DFT results

Task: estimate the RPBE ΔSCF on r²SCAN+rVV10 geometries result for a surface Co atom (bonded to H and 9 Co, and to Si of the adsorbate; 0.1 Å above the adsorbate-free surface's top heavy atom; one of 3 alike) beside the adsorbed product of the step SiH2* → SiH* + H* (earlier: SiH4 dissociates at its bond to H, then the fragment gives H to the face) on adsorbate-free Co (0001) facet (coverage 1.19 × 10¹⁴ cm⁻²) (remark: its lab check passed, but had no case like this; its calibration, in a metal, may not carry over; the product may have lower forms; about the mean of a spin-split line).
Answer: Co 2p3/2 core-level binding energy relative to EF (calibrated against one experimental peak) 778.25 eV

Task: estimate the r²SCAN ΔSCF on r²SCAN+rVV10 geometries result for a Co atom (bonded to 5 C, and to 2 Al and 2 Ru of the surface) of intact adsorbed CoCp2 on clean (110) surface of RuAl (coverage 1.00 × 10¹⁴ cm⁻²) (remark: its lab check passed, but had no case like this; partly dissociated, with a bond stretched by over 18%; may be in another magnetic state; its calibration, in a metal, may not carry over; at best metastable, as a reacted form is lower; less sure for a transition metal in a compound).
Answer: Co 2p3/2 core-level binding energy relative to EF (calibrated against one experimental peak) 777.89 eV

Task: estimate the PBEsol ΔSCF on r²SCAN+rVV10 geometries result for a Co atom (in C5H5Co; bonded to 5 C, and to 4 Mo of the surface) of the adsorbed product of the step CoCp2 → Co(C5H5)* + C5H5* on adsorbate-free Mo (110) facet (coverage 0.89 × 10¹⁴ cm⁻²) (remark: its lab check passed, but had no case like this; its calibration, in a metal, may not carry over; the product may have lower forms; less sure for a transition metal in a compound).
Answer: Co 2p3/2 core-level binding energy relative to EF (calibrated against one experimental peak) 778.63 eV

Q: What does HSE06 ΔSCF on r²SCAN+rVV10 geometries give for a Co atom (bonded to 7 C) of intact adsorbed CoCp(CO)2 on fluorinated m-HfO2(-111) slab with 18.3 F atoms per nm² of surface (coverage 0.76 × 10¹⁴ cm⁻²) (remark: its lab check passed, but had no case like this; the surface is metastable, as it has a lower form; its calibration, in a metal, may not carry over; a bond of the surface opens; less sure for a transition metal in a compound)?
A: The EB(Co 2p3/2) (adsorbate-free surface E_vac = 0, calibrated to one experimental line) is 786.90 eV.